1. Sc₂Zn₃In₃ intermetallic (Pm): r2SCAN meta-GGA interband ε2 (3 eV) 16, interband ε2 (5 eV) 8.7
2. Ni6GaAl5 (Cmmm): r2SCAN meta-GGA interband ε2 (0.5 eV) 6.8, interband ε2 (0.75 eV) 2.2, interband ε2 (1 eV) 1.6, interband ε2 (1.25 eV) 3.4, interband ε2 (1.5 eV) 3.9, interband ε2 (2 eV) 6.0
3. titanium tantalum carbide (TiTa₂C₃) (Immm): r2SCAN meta-GGA interband ε2 (3 eV) 8.0, interband ε2 (5 eV) 11
4. La3Nb2N6 (I4/mmm): r2SCAN meta-GGA interband ε2 (3 eV) 6.1, interband ε2 (5 eV) 8.7